Simulation summary

Q: What does DFT-r2SCAN give for VSO4 (space group Cmcm) (temperature: 300) (remark: without scattering by spins)?
A: The phonon thermal conductivity κph in the direction where it is highest, from the Boltzmann equation with r2SCAN at 300 K is 18.57 W/mK, the direction-averaged phonon thermal conductivity of the isotopically pure crystal at 300 K from the Boltzmann transport equation with r2SCAN is 14.41 W/mK, the lattice thermal conductivity along the a axis at 300 K from the Boltzmann transport equation with r2SCAN is 18.57 W/mK, the b-axis κl at T = 300 K obtained by solving the BTE with the r²SCAN functional is 11.56 W/mK and the c-axis lattice thermal conductivity at 300 K from the Boltzmann transport equation with r2SCAN is 12.96 W/mK.

Q: What does DFT-r2SCAN give for ThPtSn (space group F-43m) (temperature: 300)?
A: The phonon thermal conductivity κph in the direction where it is highest, from the Boltzmann equation with r2SCAN at 300 K is 4.10 W/mK, the direction-averaged phonon thermal conductivity of the isotopically pure crystal at 300 K from the Boltzmann transport equation with r2SCAN is 4.17 W/mK, the four-phonon scattering fraction for heat-carrying modes at 300 K from the Boltzmann transport equation with r2SCAN is 10.0 %, the cutoff MFP giving half of the total lattice thermal conductivity at 300 K by the BTE with the r2SCAN meta-GGA is 17.7 nm, the lattice thermal conductivity along the a axis at 300 K from the Boltzmann transport equation with r2SCAN is 4.10 W/mK and the b-axis κl at T = 300 K obtained by solving the BTE with the r²SCAN functional is 4.10 W/mK.

Q: What does r2SCAN+rVV10 give for BaHgCdSb2 (space group Pnma) (temperature: 300)?
A: The phonon thermal conductivity κph in the direction where it is highest, from the Boltzmann equation with r2SCAN at 300 K is 0.71 W/mK, the direction-averaged phonon thermal conductivity of the isotopically pure crystal at 300 K from the Boltzmann transport equation with r2SCAN is 0.52 W/mK, the four-phonon scattering fraction for heat-carrying modes at 300 K from the Boltzmann transport equation with r2SCAN is 16.1 %, the cutoff MFP giving half of the total lattice thermal conductivity at 300 K by the BTE with the r2SCAN meta-GGA is 15.8 nm, the lattice thermal conductivity along the a axis at 300 K from the Boltzmann transport equation with r2SCAN is 0.33 W/mK and the b-axis κl at T = 300 K obtained by solving the BTE with the r²SCAN functional is 0.71 W/mK.

Task: estimate the r2SCAN+rVV10 result for MgCd5As4 (space group I41/a) (temperature: 300).
Answer: phonon thermal conductivity κph in the direction where it is highest, from the Boltzmann equation with r2SCAN at 300 K 0.52 W/mK, direction-averaged phonon thermal conductivity of the isotopically pure crystal at 300 K from the Boltzmann transport equation with r2SCAN 0.49 W/mK, four-phonon scattering fraction for heat-carrying modes at 300 K from the Boltzmann transport equation with r2SCAN 21.8 %, cutoff MFP giving half of the total lattice thermal conductivity at 300 K by the BTE with the r2SCAN meta-GGA 35.0 nm, lattice thermal conductivity along the a axis at 300 K from the Boltzmann transport equation with r2SCAN 0.52 W/mK and b-axis κl at T = 300 K obtained by solving the BTE with the r²SCAN functional 0.52 W/mK

Task: estimate the DFT-r2SCAN result for MgZnO2 (space group P3m1) (temperature: 300).
Answer: phonon thermal conductivity κph in the direction where it is highest, from the Boltzmann equation with r2SCAN at 300 K 51.11 W/mK, direction-averaged phonon thermal conductivity of the isotopically pure crystal at 300 K from the Boltzmann transport equation with r2SCAN 50.06 W/mK, four-phonon scattering fraction for heat-carrying modes at 300 K from the Boltzmann transport equation with r2SCAN 6.7 %, cutoff MFP giving half of the total lattice thermal conductivity at 300 K by the BTE with the r2SCAN meta-GGA 80.0 nm, lattice thermal conductivity along the a axis at 300 K from the Boltzmann transport equation with r2SCAN 51.11 W/mK and b-axis κl at T = 300 K obtained by solving the BTE with the r²SCAN functional 51.11 W/mK

Q: What does r2SCAN+rVV10 give for ZnGa4P4S (space group R3m) (temperature: 300)?
A: The phonon thermal conductivity κph in the direction where it is highest, from the Boltzmann equation with r2SCAN at 300 K is 39.61 W/mK, the direction-averaged phonon thermal conductivity of the isotopically pure crystal at 300 K from the Boltzmann transport equation with r2SCAN is 40.18 W/mK, the four-phonon scattering fraction for heat-carrying modes at 300 K from the Boltzmann transport equation with r2SCAN is 10.5 %, the cutoff MFP giving half of the total lattice thermal conductivity at 300 K by the BTE with the r2SCAN meta-GGA is 447.9 nm, the lattice thermal conductivity along the a axis at 300 K from the Boltzmann transport equation with r2SCAN is 39.61 W/mK and the b-axis κl at T = 300 K obtained by solving the BTE with the r²SCAN functional is 39.61 W/mK.

Task: estimate the r2SCAN+rVV10 result for CsRb2TlNd4Te8 (space group C2/m) (temperature: 300).
Answer: phonon thermal conductivity κph in the direction where it is highest, from the Boltzmann equation with r2SCAN at 300 K 0.76 W/mK, direction-averaged phonon thermal conductivity of the isotopically pure crystal at 300 K from the Boltzmann transport equation with r2SCAN 0.68 W/mK, Γ_4ph/Γ_total of heat-carrying phonons (r2SCAN+vdW, 300 K) 21 %, cutoff MFP giving half of the total lattice thermal conductivity at 300 K by the BTE with the r2SCAN meta-GGA 3.4 nm, lattice thermal conductivity along the a axis at 300 K from the Boltzmann transport equation with r2SCAN 0.76 W/mK and b-axis κl at T = 300 K obtained by solving the BTE with the r²SCAN functional 0.70 W/mK

Q: What does DFT-r2SCAN give for Mg2GeSiN4 (space group Pmn21)?
A: The phonon thermal conductivity κph in the direction where it is highest, from the Boltzmann equation with r2SCAN at 300 K is 74.98 W/mK.

Task: estimate the DFT-r2SCAN result for Ra2ZrSi2O8 (space group C2/m).
Answer: phonon thermal conductivity κph in the direction where it is highest, from the Boltzmann equation with r2SCAN at 300 K 3.44 W/mK

Q: What does r2SCAN+rVV10 give for Sn2TeS (space group Pmn21) (temperature: 300)?
A: The phonon thermal conductivity κph in the direction where it is highest, from the Boltzmann equation with r2SCAN at 300 K is 2.15 W/mK, the direction-averaged phonon thermal conductivity of the isotopically pure crystal at 300 K from the Boltzmann transport equation with r2SCAN is 1.22 W/mK, the four-phonon scattering fraction for heat-carrying modes at 300 K from the Boltzmann transport equation with r2SCAN is 14.3 %, the cutoff MFP giving half of the total lattice thermal conductivity at 300 K by the BTE with the r2SCAN meta-GGA is 8.1 nm, the lattice thermal conductivity along the a axis at 300 K from the Boltzmann transport equation with r2SCAN is 2.15 W/mK and the b-axis κl at T = 300 K obtained by solving the BTE with the r²SCAN functional is 0.42 W/mK.

Task: estimate the DFT-r2SCAN result for MgS2 (space group Pa-3) (temperature: 300).
Answer: phonon thermal conductivity κph in the direction where it is highest, from the Boltzmann equation with r2SCAN at 300 K 11.44 W/mK, direction-averaged phonon thermal conductivity of the isotopically pure crystal at 300 K from the Boltzmann transport equation with r2SCAN 11.75 W/mK, four-phonon scattering fraction for heat-carrying modes at 300 K from the Boltzmann transport equation with r2SCAN 7.4 %, cutoff MFP giving half of the total lattice thermal conductivity at 300 K by the BTE with the r2SCAN meta-GGA 33.9 nm, lattice thermal conductivity along the a axis at 300 K from the Boltzmann transport equation with r2SCAN 11.44 W/mK and b-axis κl at T = 300 K obtained by solving the BTE with the r²SCAN functional 11.44 W/mK

Q: What does DFT-r2SCAN give for CsRbCd2Al2Te6 (space group C2/c) (temperature: 300)?
A: The phonon thermal conductivity κph in the direction where it is highest, from the Boltzmann equation with r2SCAN at 300 K is 0.40 W/mK, the direction-averaged phonon thermal conductivity of the isotopically pure crystal at 300 K from the Boltzmann transport equation with r2SCAN is 0.31 W/mK, the four-phonon scattering fraction for heat-carrying modes at 300 K from the Boltzmann transport equation with r2SCAN is 26.1 %, the cutoff MFP giving half of the total lattice thermal conductivity at 300 K by the BTE with the r2SCAN meta-GGA is 2.2 nm, the lattice thermal conductivity along the a axis at 300 K from the Boltzmann transport equation with r2SCAN is 0.40 W/mK and the b-axis κl at T = 300 K obtained by solving the BTE with the r²SCAN functional is 0.37 W/mK.

Task: estimate the DFT-r2SCAN result for K2CuVSe2S2 (space group C2/c) (temperature: 300).
Answer: phonon thermal conductivity κph in the direction where it is highest, from the Boltzmann equation with r2SCAN at 300 K 0.94 W/mK, direction-averaged phonon thermal conductivity of the isotopically pure crystal at 300 K from the Boltzmann transport equation with r2SCAN 0.58 W/mK, four-phonon scattering fraction for heat-carrying modes at 300 K from the Boltzmann transport equation with r2SCAN 21.4 %, cutoff MFP giving half of the total lattice thermal conductivity at 300 K by the BTE with the r2SCAN meta-GGA 6.8 nm, lattice thermal conductivity along the a axis at 300 K from the Boltzmann transport equation with r2SCAN 0.94 W/mK and b-axis κl at T = 300 K obtained by solving the BTE with the r²SCAN functional 0.34 W/mK

Q: What does DFT-r2SCAN give for BeAl2SiO6 (space group Pnma)?
A: The phonon thermal conductivity κph in the direction where it is highest, from the Boltzmann equation with r2SCAN at 300 K is 20.92 W/mK.

Q: What does r2SCAN+rVV10 give for Ag2Ti2VO6(PO4) (space group P21)?
A: The phonon thermal conductivity κph in the direction where it is highest, from the Boltzmann equation with r2SCAN at 300 K is 1.79 W/mK.

Task: estimate the r2SCAN+rVV10 result for KPb4LaSe6 (space group I41/amd) (temperature: 300).
Answer: phonon thermal conductivity κph in the direction where it is highest, from the Boltzmann equation with r2SCAN at 300 K 1.47 W/mK, direction-averaged phonon thermal conductivity of the isotopically pure crystal at 300 K from the Boltzmann transport equation with r2SCAN 1.31 W/mK, four-phonon scattering fraction for heat-carrying modes at 300 K from the Boltzmann transport equation with r2SCAN 16.1 %, cutoff MFP giving half of the total lattice thermal conductivity at 300 K by the BTE with the r2SCAN meta-GGA 4.3 nm, lattice thermal conductivity along the a axis at 300 K from the Boltzmann transport equation with r2SCAN 1.47 W/mK and b-axis κl at T = 300 K obtained by solving the BTE with the r²SCAN functional 1.47 W/mK